Q: What does r2SCAN give for tetragonal La<sub>2</sub>VPt<sub>3</sub>Si<sub>4</sub> (P-4m2, #115)?
A: The d<sub>NN</sub>(Pt–Si) is 2.44 angstrom, the d<sub>NN</sub>(V–Si) is 2.53 angstrom and the d<sub>NN</sub>(La–Si) is 3.26 angstrom.

Q: What does r2SCAN give for tetragonal Li<sub>6</sub>Po<sub>2</sub>Se (I4/mmm, #139)?
A: The d<sub>NN</sub>(Li–Se) is 2.71 angstrom and the d<sub>NN</sub>(Li–Po) is 2.85 angstrom.